Computed values

Task: estimate the r²SCAN+rVV10, from the Fermi surface result for MoIn4S2 (space group P3m1, #156).
Answer: mean plasma frequency 5.56 eV

Q: What does r²SCAN, from the Fermi surface give for Ta5Ge3 (space group I4/mcm, #140)?
A: The mean plasma frequency is 2.49 eV.

Q: What does r²SCAN+rVV10, from the Fermi surface give for Nb4C2PCl2 (space group R3m)?
A: The mean plasma frequency is 4.02 eV.

Q: What does r²SCAN, from the Fermi surface give for TiCo2Ir (space group P4/mmm, #123)?
A: The mean plasma frequency is 4.43 eV.

Q: What does r²SCAN, from the Fermi surface give for CaBe2Ge2-type NdNi2As2?
A: The mean plasma frequency is 3.90 eV.

Q: What does r²SCAN+rVV10, from the Fermi surface give for Ti3Te4 (space group P6_3/m, #176)?
A: The mean plasma frequency is 1.38 eV.

Task: estimate the r²SCAN, from the Fermi surface result for NaHgZn4 (space group P-6m2).
Answer: mean plasma frequency 6.21 eV

Task: estimate the r²SCAN, from the Fermi surface result for BaNi2Ge2 (space group I4/mmm).
Answer: mean plasma frequency 4.57 eV

Q: What does r²SCAN+rVV10, from the Fermi surface give for CsNiP (space group Cmcm, #63)?
A: The mean plasma frequency is 3.08 eV.

Q: What does r²SCAN, from the Fermi surface give for TiPdP (space group Pnma)?
A: The mean plasma frequency is 2.17 eV.

Q: What does r²SCAN, from the Fermi surface give for Hf3Sb (space group I-4, #82)?
A: The mean plasma frequency is 1.44 eV.

Task: estimate the r²SCAN, from the Fermi surface result for ThCo3Ni2 (space group P6/mmm, #191).
Answer: mean plasma frequency 3.15 eV

Q: What does r²SCAN, from the Fermi surface give for RhSn2 (space group Cmce, #64)?
A: The mean plasma frequency is 3.79 eV.

Q: What does r²SCAN, from the Fermi surface give for Th3Pt4 (space group I-43d, #220)?
A: The mean plasma frequency is 3.12 eV.

Task: estimate the r²SCAN, from the Fermi surface result for Zr3Tl (space group Pm-3m).
Answer: mean plasma frequency 4.17 eV

Task: estimate the r²SCAN, from the Fermi surface result for YCrB4 (space group Cmmm, #65).
Answer: mean plasma frequency 0.63 eV